- ordered W₀.₅Mo₀.₅S₀.₅Te₁.₅ (space group P3m1), Bi substitutional on Mo, 1 in 4: LDA total magnetic moment per cell 0.985 μ_B, max. atomic spin moment ms 0.104 μ_B
- TiWN₂ (space group Pmm2), neutral Ti on the W site, 32-atom cell: PBEsol (remark: doubtful) total magnetic moment per cell 0.301 μ_B, max. atomic spin moment ms 0.074 μ_B
- BiSbSe₂ (space group P3m1), neutral Se on the Bi site (site 2 of 3), 36-atom cell: PBE0 (remark: doubtful) total magnetic moment per cell 0.000 μ_B, max. atomic spin moment ms 0.000 μ_B
- MgZnSiO₄ (space group Imma), neutral Zn-site vacancy, 28-atom cell: AM05 total magnetic moment per cell 1.982 μ_B, max. atomic spin moment ms 0.198 μ_B
- hafnium(IV) chloride (HfCl₄) (space group P1̄), S substitutional on Cl (2-fold site), 1 in 24: LDA total magnetic moment per cell 1 μ_B, max. atomic spin moment ms 0.699 μ_B
- ordered Sc₀.₅Al₀.₅N (space group C2/m), neutral Sc-site vacancy, under +1% of biaxial strain in the (11-20) plane ({110} on the underlying cubic axes), 36-atom cell: PBE (remark: doubtful) total magnetic moment per cell 0.256 μ_B, max. atomic spin moment ms 0.021 μ_B
- ordered Hf₀.₆Zr₀.₄Se₂ (space group P3̄m1), neutral H interstitial, 45-atom cell: PBE+D3(BJ) (remark: doubtful) total magnetic moment per cell 0.275 μ_B, max. atomic spin moment ms 0.030 μ_B
- NaMo₃S₃ (space group P6₃/m), Ag substitutional on Na, 1 in 4: PBE (remark: doubtful) total magnetic moment per cell 0.481 μ_B, max. atomic spin moment ms 0.034 μ_B